DFT results

With r²SCAN+rVV10, we obtain for a surface O atom (bonded to H and 2 Ga, and to Hf of the adsorbate; donating an H bond to O; 1.8 Å below the adsorbate-free surface's top heavy atom) beside the adsorbed product of the step O-H* + Hf(NMe2)4 → O-Hf(NMe2)3* + HNMe2 on hydroxylated β-Ga2O3(010) (5.8 terminal OH/nm², 5.8 bridging OH/nm²) (adsorbed at a surface density of 0.73 × 10¹⁴ per cm²) (remark: the product may have lower forms) a d_O-H of 0.99 Å, a smallest bond length d(O–Ga) of 1.91 Å, a maximum O–Ga bond length of 1.96 Å, an O–Hf bond length to the adsorbate of 2.62 Å and a H···A contact length of the donated hydrogen bond (A = O) of 1.69 Å. Calculations on fluorine transfer from adsorbed SiF2CH3 to the Si-terminated (10-11) surface of hexagonal MoSi2 to form adsorbed SiFCH3 with rev-vdW-DF2 (remark: not checked against measurements) yield an energy of reaction with all species adsorbed separately of -0.20 eV. With B3LYP-D4/C-PCM, we obtain for the second transition state in the aqueous cleavage of the Si-O bond of Si(CH3)(OH)2-OSiH3 (a cluster model of a low-k organosilicate) by F⁻ with NH4⁺ (3 further explicit waters, etchant at 1 mol/L, its parts already together, associative path; at this point: Si-O breaks) a length of the Si–O bond to the leaving group of 2.284 Å and an absolute value of the imaginary frequency of 176 1/cm. Calculations on the NiO⁺ + O + 2e⁻ channel in electron ionization of gaseous NiO2 with ωB97M-V//ωB97X-D3(BJ) (remark: not checked against measurements; a ground state's spin is unsure) yield a 0 K thermochemical threshold energy of 12.08 eV. With r²SCAN+rVV10, we obtain for a C atom (bonded to 3 H and Al, and to Ir of the surface) of intact adsorbed AlMeCl2 on Ir(111) (clean surface) (adsorbed at a surface density of 0.98 × 10¹⁴ per cm²) a smallest bond length d(C–H) of 1.09 Å, a maximum C–H bond length of 1.11 Å, a d_C-Al of 2.27 Å, a r(C_ads–Ir_surf) of 2.18 Å and a vertical distance above the highest heavy atom of the adsorbate-free surface of 2.3 Å. Calculations on the elementary step CH2N* + * → HCN* + H* on Ru(10-15) with optB88-vdW//rev-vdW-DF2 (remark: the same calculation in rev-vdW-DF2 missed its lab check) yield a forward activation barrier from the adsorbed reactant of 0.29 eV. With r²SCAN-D4//ωB97X-D3(BJ), we obtain for the gas-phase dissociative ionization e⁻ + MnMe(CO)3 → Mn(CO)3⁺ + CH3 + 2 e⁻ (remark: not checked against measurements; a ground state's spin is unsure) a 0 K thermochemical threshold energy of 9.44 eV. Calculations on the reaction MoOF4 → MoF4* + O* at a full inhibitor layer of butanethiol (bound by BuSH → C4H9S* + ½ H2; 5.9 per nm²), less one molecule per cell, on bare Mo(110) slab (1.54 nm² surface unit cell) with rev-vdW-DF2//r²SCAN+rVV10 (remark: not checked against measurements; the inhibitors move aside, over an unknown barrier) yield an energy of the adsorbed products relative to the separated reactants of -2.85 eV. With r2SCAN meta-GGA, we obtain for Si on N's site next to interstitial H in β-Si3N4 in P63/m (charge 0, C1 but nearly Cs symmetry, local vibrational mode: the 2nd highest of 2, a bend or wag of H across its bond to Si, in a phonon gap) (remark: its lab check passed, but had no case like this) a harm. freq. of 820 1/cm. With r²SCAN+rVV10, we obtain for Sc-doped wurtzite GaN with Sc on 16.7% of cation sites (zero stress, one Ga40Sc8N48 special quasirandom structure (SQS)) an average Bader charge per Ga atom of 1.65 e, an average Bader charge per Sc atom of 1.90 e and an average Bader charge per N atom of -1.70 e. Calculations on a fluorine-on-carbon substitution next to a boron-on-carbon substitution in 4H-SiC in P6_3mc (4H polytype, charge +2, Cs symmetry, local vibrational mode: the 2nd highest of 2, in a phonon gap) with r2SCAN meta-GGA (remark: its lab check passed, but had no case like this) yield a Δω_harm (¹¹B→¹⁰B at defect B) of 5.6 1/cm. Calculations on a hydrogen interstitial defect next to a hydrogen interstitial defect in MgO in Fm-3m (charge -1, spin 1/2, about D2h symmetry, nucleus: H with 1 H at 1.21 Å and 4 Mg at 1.76 to 2.04 Å, part of the defect and with the most spin, mean of 2 alike) with DD-PBE0 on HSE06 geometries (remark: this charge is never the stable one) yield an A_iso(¹H) of 622 MHz, an electron–nuclear dipolar coupling A_dip of ¹H (A∥ = A_iso + 2A_dip) of 3.03 MHz and a spin-up minus spin-down electron count in the atom's Voronoi cell of 0.337 electrons.